Relaxed structures from a DFT study of GaSb (F-43m); under a constant hydrostatic pressure of 4 GPa, in shear on (111) along [11-2]

They can include metastable forms, forms that only their symmetry keeps from distorting, and reference structures, such as a clean host or a free molecule. Many lattices were held, and may come from another functional.

The crystal (GaSb), relaxed in r2SCAN with the lattice free, under a hydrostatic pressure of 4 GPa:
{"group": "F-43m", "cell": {"a": 6.005}, "sites": [["Ga", "4a", 0, 0, 0], ["Sb", "4c", 0.25, 0.25, 0.25]]}

The crystal (GaSb), relaxed in r2SCAN with its shear strain held at 1.4% and its other strains free, under a hydrostatic pressure of 4 GPa:
{"group": "Cm", "cell": {"a": 7.32, "b": 4.254, "c": 4.271, "beta": 125.54}, "sites": [["Ga", "2a", 0.4997, 0.5, 0.9994], ["Sb", "2a", 0.2503, 0.5, 0.2506]]}

The crystal (GaSb), relaxed in r2SCAN with its shear strain held at 3.5% and its other strains free, under a hydrostatic pressure of 4 GPa:
{"group": "Cm", "cell": {"a": 7.275, "b": 4.266, "c": 4.31, "beta": 126.0}, "sites": [["Ga", "2a", 0.4991, 0.5, 0.9985], ["Sb", "2a", 0.2509, 0.5, 0.2515]]}

The crystal (GaSb), relaxed in r2SCAN with its shear strain held at 7% and its other strains free, under a hydrostatic pressure of 4 GPa:
{"group": "Cm", "cell": {"a": 7.204, "b": 4.288, "c": 4.376, "beta": 126.84}, "sites": [["Ga", "2a", 0.4983, 0.5, 0.9973], ["Sb", "2a", 0.2517, 0.5, 0.2527]]}

The crystal (GaSb), relaxed in r2SCAN with its shear strain held at 10.5% and its other strains free, under a hydrostatic pressure of 4 GPa:
{"group": "Cm", "cell": {"a": 7.143, "b": 4.309, "c": 4.442, "beta": 127.79}, "sites": [["Ga", "2a", 0.4972, 0.5, 0.996], ["Sb", "2a", 0.2528, 0.5, 0.254]]}

The crystal (GaSb), relaxed in r2SCAN with its shear strain held at 14% and its other strains free, under a hydrostatic pressure of 4 GPa:
{"group": "Cm", "cell": {"a": 7.087, "b": 4.332, "c": 4.508, "beta": 128.82}, "sites": [["Ga", "2a", 0.4961, 0.5, 0.995], ["Sb", "2a", 0.2539, 0.5, 0.255]]}

The crystal (GaSb), relaxed in r2SCAN with its shear strain held at 17.5% and its other strains free, under a hydrostatic pressure of 4 GPa:
{"group": "Cm", "cell": {"a": 7.036, "b": 4.355, "c": 4.573, "beta": 129.9}, "sites": [["Ga", "2a", 0.4949, 0.5, 0.9938], ["Sb", "2a", 0.2551, 0.5, 0.2562]]}

The crystal (GaSb), relaxed in r2SCAN with its shear strain held at 21% and its other strains free, under a hydrostatic pressure of 4 GPa:
{"group": "Cm", "cell": {"a": 6.989, "b": 4.379, "c": 4.636, "beta": 131.01}, "sites": [["Ga", "2a", 0.4934, 0.5, 0.9925], ["Sb", "2a", 0.2566, 0.5, 0.2575]]}

The crystal (GaSb), relaxed in r2SCAN with its shear strain held at 24.5% and its other strains free, under a hydrostatic pressure of 4 GPa:
{"group": "Cm", "cell": {"a": 6.944, "b": 4.401, "c": 4.699, "beta": 132.14}, "sites": [["Ga", "2a", 0.4917, 0.5, 0.9908], ["Sb", "2a", 0.2583, 0.5, 0.2592]]}

The crystal (GaSb), relaxed in r2SCAN with its shear strain held at 28% and its other strains free, under a hydrostatic pressure of 4 GPa:
{"group": "Cm", "cell": {"a": 6.907, "b": 4.422, "c": 4.762, "beta": 133.33}, "sites": [["Ga", "2a", 0.4896, 0.5, 0.9892], ["Sb", "2a", 0.2604, 0.5, 0.2608]]}

The crystal (GaSb), relaxed in r2SCAN with its shear strain held at 31.5% and its other strains free, under a hydrostatic pressure of 4 GPa:
{"group": "Cm", "cell": {"a": 6.871, "b": 4.445, "c": 4.822, "beta": 134.52}, "sites": [["Ga", "2a", 0.4875, 0.5, 0.9874], ["Sb", "2a", 0.2625, 0.5, 0.2626]]}

The crystal (GaSb), relaxed in r2SCAN with its shear strain held at 29.75% and its other strains free, under a hydrostatic pressure of 4 GPa:
{"group": "Cm", "cell": {"a": 6.888, "b": 4.434, "c": 4.792, "beta": 133.92}, "sites": [["Ga", "2a", 0.4886, 0.5, 0.9883], ["Sb", "2a", 0.2614, 0.5, 0.2617]]}

The crystal (GaSb), relaxed in r2SCAN with its shear strain held at 26.34% and its other strains free, under a hydrostatic pressure of 4 GPa:
{"group": "Cm", "cell": {"a": 6.926, "b": 4.41, "c": 4.733, "beta": 132.77}, "sites": [["Ga", "2a", 0.4905, 0.5, 0.99], ["Sb", "2a", 0.2595, 0.5, 0.26]]}

The crystal (GaSb), relaxed in PBEsol with the lattice free, under a hydrostatic pressure of 4 GPa:
{"group": "F-43m", "cell": {"a": 5.98}, "sites": [["Ga", "4a", 0, 0, 0], ["Sb", "4d", 0.25, 0.25, 0.75]]}

The crystal (GaSb), relaxed in PBEsol with its shear strain held at 1.4% and its other strains free, under a hydrostatic pressure of 4 GPa:
{"group": "Cm", "cell": {"a": 7.29, "b": 4.236, "c": 4.253, "beta": 125.54}, "sites": [["Ga", "2a", 0.4997, 0.5, 0.9993], ["Sb", "2a", 0.2503, 0.5, 0.2507]]}

The crystal (GaSb), relaxed in PBEsol with its shear strain held at 3.5% and its other strains free, under a hydrostatic pressure of 4 GPa:
{"group": "Cm", "cell": {"a": 7.244, "b": 4.249, "c": 4.292, "beta": 126.01}, "sites": [["Ga", "2a", 0.4991, 0.5, 0.9985], ["Sb", "2a", 0.2509, 0.5, 0.2515]]}

The crystal (GaSb), relaxed in PBEsol with its shear strain held at 7% and its other strains free, under a hydrostatic pressure of 4 GPa:
{"group": "Cm", "cell": {"a": 7.173, "b": 4.271, "c": 4.357, "beta": 126.85}, "sites": [["Ga", "2a", 0.4982, 0.5, 0.9972], ["Sb", "2a", 0.2518, 0.5, 0.2528]]}

The crystal (GaSb), relaxed in PBEsol with its shear strain held at 10.5% and its other strains free, under a hydrostatic pressure of 4 GPa:
{"group": "Cm", "cell": {"a": 7.111, "b": 4.293, "c": 4.422, "beta": 127.82}, "sites": [["Ga", "2a", 0.4971, 0.5, 0.9959], ["Sb", "2a", 0.2529, 0.5, 0.2541]]}

The crystal (GaSb), relaxed in PBEsol with its shear strain held at 14% and its other strains free, under a hydrostatic pressure of 4 GPa:
{"group": "Cm", "cell": {"a": 7.054, "b": 4.315, "c": 4.486, "beta": 128.84}, "sites": [["Ga", "2a", 0.4958, 0.5, 0.9946], ["Sb", "2a", 0.2542, 0.5, 0.2554]]}

The crystal (GaSb), relaxed in PBEsol with its shear strain held at 17.5% and its other strains free, under a hydrostatic pressure of 4 GPa:
{"group": "Cm", "cell": {"a": 7.002, "b": 4.337, "c": 4.55, "beta": 129.93}, "sites": [["Ga", "2a", 0.4943, 0.5, 0.9933], ["Sb", "2a", 0.2557, 0.5, 0.2567]]}

The crystal (GaSb), relaxed in PBEsol with its shear strain held at 24.5% and its other strains free, under a hydrostatic pressure of 4 GPa:
{"group": "Cm", "cell": {"a": 6.907, "b": 4.382, "c": 4.672, "beta": 132.21}, "sites": [["Ga", "2a", 0.4907, 0.5, 0.99], ["Sb", "2a", 0.2593, 0.5, 0.26]]}

The crystal (GaSb), relaxed in PBEsol with its shear strain held at 28% and its other strains free, under a hydrostatic pressure of 4 GPa:
{"group": "Cm", "cell": {"a": 6.865, "b": 4.404, "c": 4.732, "beta": 133.38}, "sites": [["Ga", "2a", 0.4885, 0.5, 0.9882], ["Sb", "2a", 0.2615, 0.5, 0.2618]]}

The crystal (GaSb), relaxed in PBEsol with its shear strain held at 21% and its other strains free, under a hydrostatic pressure of 4 GPa:
{"group": "Cm", "cell": {"a": 6.953, "b": 4.359, "c": 4.611, "beta": 131.06}, "sites": [["Ga", "2a", 0.4926, 0.5, 0.9917], ["Sb", "2a", 0.2574, 0.5, 0.2583]]}

The crystal (GaSb), relaxed in RPBE with the lattice free, under a hydrostatic pressure of 4 GPa:
{"group": "F-43m", "cell": {"a": 6.115}, "sites": [["Ga", "4a", 0, 0, 0], ["Sb", "4c", 0.25, 0.25, 0.25]]}

The crystal (GaSb), relaxed in RPBE with its shear strain held at 1.4% and its other strains free, under a hydrostatic pressure of 4 GPa:
{"group": "Cm", "cell": {"a": 7.456, "b": 4.332, "c": 4.35, "beta": 125.54}, "sites": [["Ga", "2a", 0.4997, 0.5, 0.9995], ["Sb", "2a", 0.2503, 0.5, 0.2505]]}

The crystal (GaSb), relaxed in RPBE with its shear strain held at 3.5% and its other strains free, under a hydrostatic pressure of 4 GPa:
{"group": "Cm", "cell": {"a": 7.411, "b": 4.343, "c": 4.391, "beta": 126.01}, "sites": [["Ga", "2a", 0.4991, 0.5, 0.9985], ["Sb", "2a", 0.2509, 0.5, 0.2515]]}

The crystal (GaSb), relaxed in RPBE with its shear strain held at 7% and its other strains free, under a hydrostatic pressure of 4 GPa:
{"group": "Cm", "cell": {"a": 7.337, "b": 4.366, "c": 4.457, "beta": 126.84}, "sites": [["Ga", "2a", 0.4982, 0.5, 0.9972], ["Sb", "2a", 0.2518, 0.5, 0.2528]]}

The crystal (GaSb), relaxed in RPBE with its shear strain held at 10.5% and its other strains free, under a hydrostatic pressure of 4 GPa:
{"group": "Cm", "cell": {"a": 7.274, "b": 4.389, "c": 4.524, "beta": 127.77}, "sites": [["Ga", "2a", 0.4973, 0.5, 0.9961], ["Sb", "2a", 0.2527, 0.5, 0.2539]]}

The crystal (GaSb), relaxed in RPBE with its shear strain held at 14% and its other strains free, under a hydrostatic pressure of 4 GPa:
{"group": "Cm", "cell": {"a": 7.22, "b": 4.412, "c": 4.593, "beta": 128.81}, "sites": [["Ga", "2a", 0.0038, 0, 0.0049], ["Sb", "2a", 0.2462, 0, 0.7451]]}

The crystal (GaSb), relaxed in RPBE with its shear strain held at 17.5% and its other strains free, under a hydrostatic pressure of 4 GPa:
{"group": "Cm", "cell": {"a": 7.169, "b": 4.433, "c": 4.659, "beta": 129.87}, "sites": [["Ga", "2a", 0.4949, 0.5, 0.9938], ["Sb", "2a", 0.2551, 0.5, 0.2562]]}

The crystal (GaSb), relaxed in RPBE with its shear strain held at 24.5% and its other strains free, under a hydrostatic pressure of 4 GPa:
{"group": "Cm", "cell": {"a": 7.075, "b": 4.481, "c": 4.787, "beta": 132.15}, "sites": [["Ga", "2a", 0.4917, 0.5, 0.991], ["Sb", "2a", 0.2583, 0.5, 0.259]]}

The crystal (GaSb), relaxed in RPBE with its shear strain held at 28% and its other strains free, under a hydrostatic pressure of 4 GPa:
{"group": "Cm", "cell": {"a": 7.036, "b": 4.502, "c": 4.85, "beta": 133.32}, "sites": [["Ga", "2a", 0.4895, 0.5, 0.9891], ["Sb", "2a", 0.2605, 0.5, 0.2609]]}

The crystal (GaSb), relaxed in RPBE with its shear strain held at 21% and its other strains free, under a hydrostatic pressure of 4 GPa:
{"group": "Cm", "cell": {"a": 7.124, "b": 4.454, "c": 4.726, "beta": 130.99}, "sites": [["Ga", "2a", 0.4932, 0.5, 0.9923], ["Sb", "2a", 0.2568, 0.5, 0.2577]]}
